Substitutional oxygen (O_Si) in c-Si (charge +1, C2v symmetry, local vibrational mode: the 2nd highest of 2) was studied in DFT-r2SCAN, where its mode frequency (harmonic) equals 548 cm-1, its ω_harm (64-site cell, 1 k-point) equals 549 cm-1 and its harmonic wavenumber after ¹⁶O → ¹⁸O isotopic substitution of the defect's oxygen equals 544 cm-1. The band of the bend of CH bonded to two C and Hf (mixed with the C-C stretch of CH bonded to two C and Hf; the highest in wavenumber of 6 such; 2 modes per cell) at the reacting site after the step O-Hf(C5H5)(NMe2)2* → O-HfH(C5H5)(NMe2)* + MeN=CH2 (earlier: HfCp(NMe2)3 binds at O-H and loses NMe2 as HNMe2) on (101)-oriented alpha-cristobalite SiO2 with 4.9 Q3 Si-OH surface sites per nm² (1.6 nm² surface cell) was studied in r2SCAN+rVV10 (remark: such values missed their lab check in r2SCAN+rVV10; the product may have lower forms), where its intensity-weighted centroid of the harmonic frequencies equals 1461 cm-1 and its harmonic band position after H → D exchange equals 1350 cm-1.